Calculated properties

an optimally tuned hybrid with spin-orbit coupling predicts that massicot (PbO) has a theoretical bandgap energy of 3.1 eV. Experiment gives PbO (Pbcm) a band gap of 2.8 eV (massicot).
r2SCAN+U gives orthorhombic NiMoO(PO4)2 (Pnma) a crystal density of 3.53 g/cm³ and an energy above the lowest-energy combination of other phases of 66 meV atom⁻¹.
r²SCAN predicts that a (311)-oriented surface of HgIn2S4 thiospinel has a surface energy γ of 0.5 J/m^2.
r2SCAN+rVV10 gives Sc4As2S3 (P-3m1) a volume per atom of 21 Å³/atom.